We ran transition-state theory on optB88-vdW//r2SCAN+rVV10 on the reaction O-H* + Ru(cymene)(chd) → O-Ru(chd)(cymene·H)* (Ru(cymene)(chd) = (1,3-cyclohexadiene)(p-cymene)ruthenium) on TiN(111) with θ(O) = 1 at the next N sites and θ(H) = 1/3 on top of the O (in-plane cell area 0.93 nm², pressure of the gas 10 Pa) (remark: r2SCAN+rVV10 missed its lab check on sticking probabilities; crowded by its periodic images; from a constrained structure, not a true saddle; the product can fall back, so it assumes a further step that takes 1 s; with estimated vibrations) and found that its common logarithm of the net per-site reaction rate in s⁻¹ at 150 °C, competition from other reactions ignored is -13.2, its common logarithm of the net per-site reaction rate in s⁻¹ at 250 °C, competition from other reactions ignored is -11.5, its common logarithm of the net per-site reaction rate in s⁻¹ at 350 °C, competition from other reactions ignored is -12.0 and its common logarithm of the net per-site reaction rate in s⁻¹ at 450 °C, competition from other reactions ignored is -12.4.

When the reaction [C6H5O3P]H* + Ru(EtCp)2 → [C6H5O3P]Ru(EtCp)* + EtCpH (Ru(EtCp)2 = bis(ethylcyclopentadienyl)ruthenium) at a full inhibitor layer of phenylphosphonic acid (bound by PhPO3H2 + OH* → PC6H6O3* + H2O; 3.4 per nm²), less one molecule per cell, on OH-terminated amorphous SiO<sub>2</sub> (4.1 OH nm⁻²) (in-plane cell area 1.45 nm², pressure of the gas 10 Pa) is calculated with transition-state theory on HSE06-D3(BJ)//r2SCAN+rVV10 (remark: not checked against measurements; an unconfirmed saddle; one patch of a glass that a learned potential made; the separated products may be too high; the slab has a lower form; with estimated vibrations), the common logarithm of the net per-site reaction rate in s⁻¹ at 150 °C, competition from other reactions ignored is -28.0, the common logarithm of the net per-site reaction rate in s⁻¹ at 250 °C, competition from other reactions ignored is -23.3 and the common logarithm of the net per-site reaction rate in s⁻¹ at 350 °C, competition from other reactions ignored is -20.1.

We ran r2SCAN+rVV10 on the reaction [C6H12BO2]* + HfCl4 → Cl* + [C6H12BO2]HfCl3* at a full inhibitor layer of pinacolborane (bound by HBpin → BC6H12O2* + ½ H2; 2.7 per nm²) on bare Cu(111) (1.48 nm² cell) (remark: not checked against measurements; the top may be a constrained point on the way into the layer) and found that its E<sub>TS</sub> − E(separated reactants) is 1.17 eV.

We ran transition-state theory on rev-vdW-DF2//r2SCAN+rVV10 on the reaction HfCl4 → HfCl3* + Cl* at a full inhibitor layer of (3-aminopropyl)triethoxysilane (bound by APTES → SiC7H18NO2* + C2H5O*; 1.3 per nm²) on bare (110) face of tungsten (in-plane cell area 1.48 nm², pressure of the gas 10 Pa) (remark: not checked against measurements; from a constrained structure, not a true saddle; the inhibitors move aside, over an unknown barrier; the product can fall back, so it assumes a further step that takes 1 s; the reference layer relaxed to a lower form; the top may be a constrained point on the way into the layer; with estimated vibrations) and found that its common logarithm of the net per-site reaction rate in s⁻¹ at 150 °C, competition from other reactions ignored is -4.1, its common logarithm of the net per-site reaction rate in s⁻¹ at 250 °C, competition from other reactions ignored is -3.6 and its common logarithm of the net per-site reaction rate in s⁻¹ at 350 °C, competition from other reactions ignored is -4.6.

When the reaction Si-H* + Ru(tmm)(CO)3 → Si-Ru(CO)3(tmm·H)* (Ru(tmm)(CO)3 = tricarbonyl(trimethylenemethane)ruthenium) at a full inhibitor layer of butanethiol (bound by BuSH + NH2* → C4H9S* + NH3; 3.4 per nm²), less one molecule per cell, on Si(100)-(2×1) with one Si–NH<sub>2</sub> and one Si–H per dimer and all Si–NH<sub>2</sub> sites along the same edge of the row (in-plane cell area 1.18 nm², pressure of the gas 10 Pa) is calculated with transition-state theory on optB88-vdW//r2SCAN+rVV10 (remark: not checked against measurements; its electronic state is in doubt; with estimated vibrations), the Arrhenius activation energy of the surface reaction starting from the adsorbed state at 250 °C is 1.62 eV, the log10 of the first-order rate constant for reaction of the adsorbed species, in s⁻¹, at 250 °C is -3.2, the log10(k<sub>rev</sub>/s⁻¹) at 250 °C is 1.9 and the log10 of the site-normalized forward reaction rate in s⁻¹ at 250 °C, treating the reaction as irreversible is -9.8.

We ran transition-state theory on rev-vdW-DF2//r2SCAN+rVV10 on the reaction O-H* + GaCl3 → O-GaCl2* + HCl on amorphous HfO2 with 6.7 OH per nm² (1.19 nm² cell, gas at 10 Pa) (remark: this method missed its lab check on sticking probabilities; a lower path may exist; an upper limit; includes a surface proton's move; one patch of a glass that a learned potential made; the products lie above the transition state; the saddle covers only an earlier part of the step; with estimated vibrations) and found that its Arrhenius activation energy of the surface reaction starting from the adsorbed state at 250 °C is 1.15 eV and its log10 of the first-order rate constant for reaction of the adsorbed species, in s⁻¹, at 250 °C is 1.1.

We ran optB88-vdW//r2SCAN+rVV10 on the reaction Ru(tmm)(CO)3 → Ru(tmm)(CO)2* + CO* (Ru(tmm)(CO)3 = tricarbonyl(trimethylenemethane)ruthenium) at a full inhibitor layer of butyl(dimethylamino)dimethylsilane (bound by SiMe2(nBu)(NMe2) → SiC8H20N* + ½ H2; 1.9 per nm²) on bare Ru(0001) (1.57 nm² cell) (remark: not checked against measurements; the inhibitors move aside, over an unknown barrier; the top may be a constrained point on the way into the layer) and found that its E<sub>TS</sub> − E(separated reactants) is -0.37 eV and its ΔE<sub>TS</sub> = E<sub>TS</sub>(with inhibitor) − E<sub>TS</sub>(without inhibitor), best site on each surface is 2.78 eV.

When the reaction Si-H* + Hf(NEtMe)4 → Si-NEtMe* + HfH(NEtMe)3 (Hf(NEtMe)4 = tetrakis(ethylmethylamido)hafnium) on Si<sub>0.5</sub>Ge<sub>0.5</sub>(100)-(2×1) with the dangling bond of each dimer atom saturated by one H (A = 1.22 nm² per cell) is calculated with HSE06-D3(BJ)//r2SCAN+rVV10 (remark: not checked against measurements; one random arrangement of the alloy), the ΔE<sub>rxn</sub> (separated reactants → adsorbed products) is -0.72 eV, the reaction energy from the separated reactants to the separated products is 0.26 eV and the energy required to desorb the gaseous product is 0.98 eV.